First-principles data

Ge vacancy near the SiO2/Ge(001) interface, 3.4 Å into the Ge from interface 1, at a site bonded to 4 Ge by r2SCAN (remark: one site in one model; a nearby site is lower; a lower state of another sort isn't counted; not converged with the cell's size; the same calculation in HSE06 missed its lab check) -> effective Hubbard correlation energy U of the defect at charge +1 0.34 eV, effective Hubbard correlation energy U of the defect at charge 0 -0.10 eV, effective Hubbard correlation energy U of the defect at charge -1 0.36 eV
near-interface germanium interstitial in HfO2/SiO2/strained Si0.75Ge0.25(001) (lattice-matched in plane to Si), 0.9 Å into the Si0.75Ge0.25 from interface 4, the lower (001) face of Si0.75Ge0.25 against SiO2, bonded to 3 O at charge +2, bonded to 2 Si at charge -1 by TASK (remark: one site in one model; its depth differs with its charge; the same calculation in HSE06 missed its lab check) -> effective Hubbard correlation energy U of the defect at charge +1 0.23 eV